First-principles data

wurtzite GaN [P63mc], Cd on Ga's site next to Mg on Ga's site, net spin 1 μB at charge -1 and 0 μB at charge -2 by HSE06 (remark: the pair isn't bound at some charges; such values missed their lab check) → free-to-bound emission linewidth at 0 K (electron capture in charge state -1) 0.39 eV, emission FWHM at 0 K for hole capture in charge state -2 0.33 eV
anatase titania, Co-for-Ti substitution, total magnetization (μB): 4 for q = -1, 3 for q = -2 by HSE06 (remark: the host also self-traps holes; such values missed their lab check) → emission FWHM at 0 K for hole capture in charge state -2 0.56 eV
3C-carborundum [F4̄3m, no. 216], Ag-for-Si substitution, total magnetization (μB): 2 for q = -1, 1 for q = -2 by HISS (remark: the spin is unsure; such values missed their lab check) → emission FWHM at 0 K for hole capture in charge state -2 0.34 eV
zinc-blende GaAs [F-43m], interstitial W, net spin 2 μB at charge +2 and 1 μB at charge +1 by DD-r2SCAN (remark: such values missed their lab check) → free-to-bound emission linewidth at 0 K (electron capture in charge state +2) 0.12 eV, emission FWHM at 0 K for hole capture in charge state +1 0.12 eV
HfO2 [Pca21], W on Hf's site, net spin 1 μB at charge -3 and 0 μB at charge -4 by r2SCAN (remark: such values missed their lab check) → emission FWHM at 0 K for hole capture in charge state -4 0.40 eV
β-gallia, Na-for-Ga substitution, Ga site with O coordination number 6 and average bond distance 2.00 Å, supercell moment 1 μB for charge +1, 0 μB for charge 0 by HISS (remark: such values missed their lab check) → free-to-bound emission linewidth at 0 K (electron capture in charge state +1) 0.59 eV
alpha-quartz GeO2 [P3121], Mg on Ge's site, net spin 1 μB at charge -1 and 0 μB at charge -2 by DD-r2SCAN (remark: such values missed their lab check) → free-to-bound emission linewidth at 0 K (electron capture in charge state -1) 0.59 eV
zinc-blende ZnSe, Ti-for-Zn substitution, total magnetization (μB): 1 for q = +1, 2 for q = 0 by HISS (remark: such values missed their lab check) → free-to-bound emission linewidth at 0 K (electron capture in charge state +1) 0.22 eV, emission FWHM at 0 K for hole capture in charge state 0 0.22 eV
elemental silicon-I, complex of substitutional Se and substitutional Zn, total magnetization (μB): 1 for q = +1, 0 for q = 0 by HISS (remark: such values missed their lab check) → free-to-bound emission linewidth at 0 K (electron capture in charge state +1) 0.18 eV
zinc-blende SiGe, Cu-for-Si substitution, ordered compound, not a random alloy, M_tot(q = -2) = 1 μB, M_tot(q = -3) = 0 μB by HISS (remark: such values missed their lab check) → emission FWHM at 0 K for hole capture in charge state -3 0.11 eV
hexagonal lanthanum(III) oxide [P3̄m1, no. 164], C-for-O substitution, spin magnetic moments of 1 and 2 μB in charge states +3 and +2, respectively, metastable in charge state +2 by HSE06 (remark: one charge is never the lowest (negative U); a lower electronic state was found; the host also self-traps holes; such values missed their lab check) → emission FWHM at 0 K for hole capture in charge state +2 0.43 eV
hafnium zirconate (HfZrO₄) [Pc, no. 7], Au-for-Hf substitution, total magnetization (μB): 0 for q = -1, 1 for q = -2 by HISS (remark: such values missed their lab check) → free-to-bound emission linewidth at 0 K (electron capture in charge state -1) 0.69 eV